- monoclinic HfO₂ (P2₁/c), lutetium-vacancy pair (Lu(Hf)–V(O)), charge 0, spin 1/2, on the O site with 3 Hf at a mean 2.08 Å, about C1 symmetry, nucleus: O with 2 Hf at 2.02 to 2.04 Å and 1 Lu at 2.21 Å, 3.67 Å from the atom with the most spin: HSE06 hybrid DFT isotropic ¹⁷O HFCC -8.41 MHz, anisotropic ¹⁷O hyperfine coupling constant b (A∥ = a + 2b) -2.14 MHz, oxygen-17 quadrupole coupling constant (QCC) 1.19 MHz, EFG asymmetry parameter η 0.42, Voronoi spin population of the atom 0.031 electrons, atomic s spin population ρs (PAW sphere) 0.001 electrons
- sapphire (Al₂O₃), lanthanum-silicon pair (La(Al)–Si(Al)), charge 0, spin 1/2, about C1 symmetry, nucleus: O with 1 Si at 1.72 Å and 3 Al at 1.92 to 2.09 Å, 1.72 Å from the atom with the most spin: DD-PBE0 on HSE06 geometries (remark: this charge is never the stable one) isotropic ¹⁷O HFCC -64.2 MHz, anisotropic ¹⁷O hyperfine coupling constant b (A∥ = a + 2b) -6.77 MHz, Voronoi spin population of the atom 0.041 electrons